DFT results

1. H transfer from adsorbed HCOOH to the surface, leaving adsorbed COOH, on Rh(211) already bearing 1.7 MeCp ligands per square nanometer, lateral cell area: 1.78 nm²: r2SCAN+rVV10//rev-vdW-DF2 (remark: the same calculation in rev-vdW-DF2 missed its lab check on clean surfaces' barriers; the layer has a lower arrangement that the search missed; any barrier to entering the layer is left out; no saddle, as the path falls straight to the products; the slab's lower magnetic state isn't used; the top lies below the separated reactants or products) apparent barrier along the proposed path, referenced to the gas-phase reactant -1.22 eV
2. HfSiO4 [I41/amd], Ti on Hf's site next to a vacancy of O, charge +2, atom: Hf with 7 O at 2.06 to 2.35 Å, 2.4 Å from the defect: PBEsol ΔSCF on r2SCAN geometries (remark: such values missed their lab check, which had only other elements; the frozen core may make Hf's shifts 10 to 20% too large) Hf 4f XPS chemical shift relative to the defect-free host 0.74 eV
3. IrSi (iridium monosilicide) [Pnma], vacancy-assisted Rh migration, substitutional on the Ir site, paired with an Ir vacancy, b < a < c setting, chemical potentials limited by the elemental phases or spontaneous vacancy formation, competing compounds neglected: PBEsol on r2SCAN geometries (remark: the same calculation in r2SCAN missed its lab check; an upper bound; diffusion in real samples may be far faster) Q with thermal equilibrium vacancies (Ir-rich limit) 4.71 eV, Q with thermal equilibrium vacancies (Si-rich limit) 3.26 eV
4. wurtzite gallium nitride, Si–Li complex (Si_Ga–Li_Ga), charge +1, spin 1, about C1 symmetry, nucleus: Ga with 4 N at 1.93 to 1.98 Å, 1.94 Å from the atom with the most spin: hybrid DFT (HSE06) ⁶⁹Ga quadrupolar coupling constant C_Q -11.3 MHz, nuclear quadrupole coupling asymmetry η 0.75, Voronoi atomic spin population ρ -0.005 electrons, s-orbital spin population in the atom's PAW sphere -0.006 electrons, p-projected spin magnetization within the atom's PAW sphere -0.009 electrons, d contribution to the site's PAW-sphere spin magnetisation 0.010 electrons
5. transition state in the aqueous cleavage of the Ge-Si bond of GeH(SiH3)(OH)-SiH3 (a cluster model of SiGe) by HF with H3O⁺, 3 further explicit waters, etchant at 1 mol/L, its parts already together, direct path with no adduct; at this point: Ge-F forms, Ge-Si breaks and 3 H transfers: B3LYP-D4/C-PCM r(Ge–Si_leaving) 3.285 angstrom, magnitude of the imaginary vibrational frequency 258 cm⁻¹, Ge-F distance (forming bond) 1.815 angstrom, entering group–reaction centre–leaving group angle 165 degrees
6. IrO2 (iridium oxide) [P42/mnm], substitutional Pd impurity at the O site: optB86b-vdW on r2SCAN geometries (remark: not checked against measurements) solution energy of Pd relative to bulk Pd and O2 6.21 eV
7. wurtzite aluminum nitride [P63mc], Sc–B complex (Sc_Al–B_Al), -1 charge state, S = 1/2, symmetry close to C1: PBEsol on HSE06 geometries total aluminum spin population 0.38 electrons, total boron spin population 0.02 electrons, total nitrogen spin population 0.33 electrons, total scandium spin population 0.27 electrons
8. the reaction SiHCl3* → SiCl3* + H* on Co/Si-terminated CoSi(100) precovered with 13.7 Si per nm², 1.17 nm² cell: optB88-vdW//rev-vdW-DF2 (remark: the same calculation in rev-vdW-DF2 missed its lab check on clean surfaces' barriers; it binds differently on the clean surface; the clean surface's value is doubtful) transition-state energy relative to that on the clean surface, both referenced to the gas phase 1.25 eV
9. amorphous In-Zn-O with In:Zn = 1:5, O atom (neighbours Zn at 1.96 Å (which has 4 O), Zn at 1.99 Å (4 O), Zn at 2.00 Å (4 O), In at 2.12 Å (5 O)), quenched sample no. 5, free of defects, convolved with a 1 eV broadening function, energies calibrated on the observed peak of ZnO: r2SCAN with a full core hole (remark: such values missed their lab check; a learned potential made the glass) O K-edge absorption onset at a cross section of 0.25 Mb 531.78 eV, normalized first moment of the O K-edge XAS spectrum over 528–548 eV 538.74 eV, O K-edge XAS peak position (1st of 2 peaks) 534.5 eV, energy of the 2nd of 2 peaks in the O K-edge XANES 539.3 eV
10. bare Ni(111), ordered monolayer of the carboxylic acid C13H23F3O2 (R-COOH → RCOO* + ½ H2, R = 12,12,12-trifluorododecyl), 3.85 molecules per nm², 1 per cell: r2SCAN+rVV10 on rev-vdW-DF2 geometries (remark: this kind of calculation missed its lab check; such changes were mostly too negative) work-function modification Δϕ due to the coating -0.48 eV
11. zinc-blende gallium arsenide [F-43m], vacancy–Si complex (v_Ga–Si_Ga), charge 0, spin 1, about C1 symmetry, nucleus: As with 4 Ga at 2.45 to 2.48 Å, 4.02 Å from the atom with the most spin: DD-PBE0 on HSE06 geometries (remark: the ground state is unsure) arsenic-75 quadrupolar coupling constant C_Q 12.6 MHz, Voronoi atomic spin population ρ 0.045 electrons
12. Cr(CO)4(PF3)⁻ formation through loss of neutral CO in DEA to gaseous Cr(CO)5(PF3): ωB97M-V//ωB97X-D3(BJ) (remark: not checked against measurements) E_th (thermochemical, 0 K) -0.45 eV